DFT results

The reaction O-H* + HfCp2Cl2 → O-Hf(C5H5)2Cl* + HCl (HfCp2Cl2 = dichlorobis(cyclopentadienyl)hafnium) at a full inhibitor layer of aniline (bound by aniline + OH* → C6H6N* + H2O; 4.2 per nm²), less one molecule per cell, on amorphous HfO2 with 6.7 OH per nm² (1.19 nm² cell, gas at 10 Pa) was studied in transition-state theory on ωB97M-V//r2SCAN+rVV10 (remark: not checked against measurements; a surface atom is drawn up, over an unknown barrier; from a constrained structure, not a true saddle; one patch of a glass that a learned potential made; with estimated vibrations), where its log10 of the net turnover frequency in s⁻¹ at 150 °C, neglecting competing reactions equals -14.7, its log10 of the net turnover frequency in s⁻¹ at 250 °C, neglecting competing reactions equals -11.6 and its log10 of the net turnover frequency in s⁻¹ at 350 °C, neglecting competing reactions equals -9.6.
The reaction O-H* + HfCpCl3 → O-Hf(C5H5)Cl2* + HCl (HfCpCl3 = trichloro(cyclopentadienyl)hafnium) on model native oxide of Cu: Cu2O(100), bridging OH coverage 5.6 per nm² (10 Pa gas pressure, 1.43 nm² cell) was studied in transition-state theory on optB88-vdW//r2SCAN+rVV10 (remark: r2SCAN+rVV10 missed its lab check on sticking probabilities; includes a rearrangement of the surface), where its log10 of the net turnover frequency in s⁻¹ at 150 °C, neglecting competing reactions equals 4.1, its log10 of the net turnover frequency in s⁻¹ at 250 °C, neglecting competing reactions equals 3.8, its log10 of the net turnover frequency in s⁻¹ at 350 °C, neglecting competing reactions equals 3.2 and its log10 of the net turnover frequency in s⁻¹ at 450 °C, neglecting competing reactions equals 2.5.
The reaction [C6H6N]* + RuCpEt(CO)2 → [C6H6N]Ru(C5H5)Et(CO)* + CO (RuCpEt(CO)2 = dicarbonyl(cyclopentadienyl)(ethyl)ruthenium) at a full inhibitor layer of aniline (bound by aniline → C6H6N* + ½ H2; 1.9 per nm²) on bare Ru(0001) surface (10 Pa gas pressure, 1.57 nm² cell) was studied in transition-state theory on r2SCAN+rVV10 (remark: not checked against measurements; with estimated vibrations), where its log10 of the net turnover frequency in s⁻¹ at 150 °C, neglecting competing reactions equals -18.0, its log10 of the net turnover frequency in s⁻¹ at 250 °C, neglecting competing reactions equals -12.1 and its log10 of the net turnover frequency in s⁻¹ at 350 °C, neglecting competing reactions equals -8.3.
Within transition-state theory on HSE06-D3(BJ)//r2SCAN+rVV10, the reaction MoOF4 → MoOF3* + F* on OH-terminated a-WO3 (4.1 OH/nm²) as a model for tungsten native oxide (10 Pa gas pressure, 1.46 nm² cell) (remark: r2SCAN+rVV10 missed its lab check on sticking probabilities; one patch of a glass that a learned potential made; other bonds change too; the product can fall back, so it assumes a further step that takes 1 s; with estimated vibrations) is found to have a log10 of the net turnover frequency in s⁻¹ at 150 °C, neglecting competing reactions of -6.2, a log10 of the net turnover frequency in s⁻¹ at 250 °C, neglecting competing reactions of -7.6, a log10 of the net turnover frequency in s⁻¹ at 350 °C, neglecting competing reactions of -8.4 and a log10 of the net turnover frequency in s⁻¹ at 450 °C, neglecting competing reactions of -9.0.
Within transition-state theory on r2SCAN+rVV10, the reaction WF6 → WF5* + F* at a full inhibitor layer of butanethiol (bound by BuSH → C4H9S* + ½ H2; 5.6 per nm²) on bare TiN(100) slab (10 Pa gas pressure, 1.78 nm² cell) (remark: not checked against measurements; an unconfirmed saddle; its electronic state is in doubt; other bonds change too; the inhibitors move aside, over an unknown barrier; the product can fall back, so it assumes a further step that takes 1 s; the reference layer relaxed to a lower form; with estimated vibrations) is found to have a log10 of the net turnover frequency in s⁻¹ at 250 °C, neglecting competing reactions of -10.8, a log10 of the net turnover frequency in s⁻¹ at 400 °C, neglecting competing reactions of -9.6 and a log10 of the net turnover frequency in s⁻¹ at 550 °C, neglecting competing reactions of -10.2.
The reaction [C4H7O]* + Ru(EtCp)2 → EtCp* + [C4H7O]Ru(EtCp)* (Ru(EtCp)2 = bis(ethylcyclopentadienyl)ruthenium) at a full inhibitor layer of butanal (bound by butanal → C4H7O* + ½ H2; 6.1 per nm²), less one molecule per cell, on bare Co(0001) surface (10 Pa gas pressure, 1.47 nm² cell) was studied in transition-state theory on r2SCAN+rVV10 (remark: not checked against measurements; a structure isn't fully relaxed; from a constrained structure, not a true saddle; the final products' energy is unknown; the reference layer relaxed to a lower form; with estimated vibrations), where its log10 of the net turnover frequency in s⁻¹ at 150 °C, neglecting competing reactions equals -68.9, its log10 of the net turnover frequency in s⁻¹ at 250 °C, neglecting competing reactions equals -56.0 and its log10 of the net turnover frequency in s⁻¹ at 350 °C, neglecting competing reactions equals -47.2.
Within transition-state theory on optB88-vdW//r2SCAN+rVV10, the reaction Hf(OtBu)4 → C16H35HfO4* + H* (by C-H scission; Hf(OtBu)4 = tetrakis(tert-butoxo)hafnium) at a full inhibitor layer of 3-hexyne (bound by hexyne → C6H9* + ½ H2; 3.4 per nm²) on bare W(110) surface (10 Pa gas pressure, 1.48 nm² cell) (remark: not checked against measurements; assumes that the H is carried off; with estimated vibrations) is found to have a log10 of the net turnover frequency in s⁻¹ at 150 °C, neglecting competing reactions of -26.3, a log10 of the net turnover frequency in s⁻¹ at 250 °C, neglecting competing reactions of -22.7 and a log10 of the net turnover frequency in s⁻¹ at 350 °C, neglecting competing reactions of -20.2.
The reaction [C3H7O]* + Mo(CO)6 → [C3H7O]Mo(CO)5* + CO at a full inhibitor layer of isopropanol (bound by iPrOH + OH* → C3H7O* + H2O; 3.6 per nm²) on amorphous Al2O3 with 7.2 OH per nm² (1.11 nm² cell, gas at 10 Pa) was studied in transition-state theory on ωB97M-V//r2SCAN+rVV10 (remark: not checked against measurements; one patch of a glass that a learned potential made; the slab has a lower form; with estimated vibrations), where its log10 of the net turnover frequency in s⁻¹ at 150 °C, neglecting competing reactions equals -13.4, its log10 of the net turnover frequency in s⁻¹ at 250 °C, neglecting competing reactions equals -10.9 and its log10 of the net turnover frequency in s⁻¹ at 350 °C, neglecting competing reactions equals -9.2.
The reaction O-H* + HfCl4 → O-HfCl3* + HCl at a full inhibitor layer of butanal (bound by butanal + H* → C4H9O*; 3.0 per nm²) on hydroxylated monoclinic ZrO2(-111) with 4.5 bridging OH nm⁻² (10 Pa gas pressure, 1.33 nm² cell) was studied in transition-state theory on rev-vdW-DF2//r2SCAN+rVV10 (remark: not checked against measurements; a lower path may exist; from a constrained structure, not a true saddle; other bonds change too; the top may be a constrained point on the way into the layer; with estimated vibrations), where its log10 of the net turnover frequency in s⁻¹ at 150 °C, neglecting competing reactions equals -2.8, its log10 of the net turnover frequency in s⁻¹ at 250 °C, neglecting competing reactions equals -2.3 and its log10 of the net turnover frequency in s⁻¹ at 350 °C, neglecting competing reactions equals -2.1.
The reaction C4H11O2Si* + H* → C4H10 + H2O2Si* at a full inhibitor layer of butyltrihydroxysilane (bound by Si(nBu)(OH)3 + H* → SiC4H11O2* + H2O; 2.8 per nm²) on amorphous SiO2 with 4.1 OH per nm² (1.45 nm² cell) was studied in transition-state theory on r2SCAN+rVV10 (remark: this method missed its lab check on layers' densities and losses; a higher saddle may lie on the way; one patch of a glass that a learned potential made; the slab has a lower form; with estimated vibrations), where its log10 of the net turnover frequency in s⁻¹ at 150 °C, neglecting competing reactions equals -15.3, its log10 of the net turnover frequency in s⁻¹ at 250 °C, neglecting competing reactions equals -9.9, its log10 of the net turnover frequency in s⁻¹ at 350 °C, neglecting competing reactions equals -6.2 and its log10 of the net turnover frequency in s⁻¹ at 450 °C, neglecting competing reactions equals -3.6.
Within transition-state theory on rev-vdW-DF2//r2SCAN+rVV10, the reaction [C5H7O2]* + TiCl4 → Cl* + [C5H7O2]TiCl3 at a full inhibitor layer of acetylacetone (enol) (bound by Hacac + NH2* → C5H7O2* + NH3; 3.4 per nm²) on amorphous Si3N4 surface with 4.3 NH2 nm⁻² and 4.3 NH nm⁻² (10 Pa gas pressure, 1.16 nm² cell) (remark: not checked against measurements; a higher saddle may lie on the way; its edge-sharing tetrahedra may be unusually reactive; one patch of a glass that a learned potential made; the slab has a lower form; with estimated vibrations) is found to have a log10 of the net turnover frequency in s⁻¹ at 150 °C, neglecting competing reactions of -31.4, a log10 of the net turnover frequency in s⁻¹ at 250 °C, neglecting competing reactions of -25.4 and a log10 of the net turnover frequency in s⁻¹ at 350 °C, neglecting competing reactions of -21.3.
Within transition-state theory on r2SCAN+rVV10, the reaction Si-H* + TiI4 → Si-I* + TiHI3 on silicon (100) surface, 2×1 dimer reconstruction, with one hydrogen atom on each dimer atom (10 Pa gas pressure, 1.18 nm² cell) (remark: this method missed its lab check on sticking probabilities) is found to have a log10 of the net turnover frequency in s⁻¹ at 150 °C, neglecting competing reactions of -9.2, a log10 of the net turnover frequency in s⁻¹ at 250 °C, neglecting competing reactions of -7.7, a log10 of the net turnover frequency in s⁻¹ at 350 °C, neglecting competing reactions of -6.6 and a log10 of the net turnover frequency in s⁻¹ at 450 °C, neglecting competing reactions of -5.9.
The reaction Mo(CO)6 → Mo(CO)5* + CO* at a full inhibitor layer of hexanethiol (bound by HexSH → C6H13* + S* + ½ H2; 2.6 per nm²) on bare Mo(110) surface (10 Pa gas pressure, 1.54 nm² cell) was studied in transition-state theory on rev-vdW-DF2//r2SCAN+rVV10 (remark: not checked against measurements; from a constrained structure, not a true saddle; other bonds change too; the inhibitors move aside, over an unknown barrier; the product can fall back, so it assumes a further step that takes 1 s; the top may be a constrained point on the way into the layer; with estimated vibrations), where its log10 of the net turnover frequency in s⁻¹ at 150 °C, neglecting competing reactions equals -4.8, its log10 of the net turnover frequency in s⁻¹ at 250 °C, neglecting competing reactions equals -4.5 and its log10 of the net turnover frequency in s⁻¹ at 350 °C, neglecting competing reactions equals -5.8.
Within transition-state theory on rev-vdW-DF2//r2SCAN+rVV10, the reaction Ta(NMe2)5 → C10H29N5Ta* + H* (by C-H scission; Ta(NMe2)5 = pentakis(dimethylamido)tantalum) at a full inhibitor layer of acetic acid (bound by AcOH → C2H3O2* + ½ H2; 6.7 per nm²), less one molecule per cell, on bare Cu(111) surface (10 Pa gas pressure, 1.48 nm² cell) (remark: not checked against measurements; assumes that the H is carried off; the inhibitors move aside, over an unknown barrier; with estimated vibrations) is found to have a log10 of the net turnover frequency in s⁻¹ at 150 °C, neglecting competing reactions of -16.4, a log10 of the net turnover frequency in s⁻¹ at 250 °C, neglecting competing reactions of -13.6 and a log10 of the net turnover frequency in s⁻¹ at 350 °C, neglecting competing reactions of -11.7.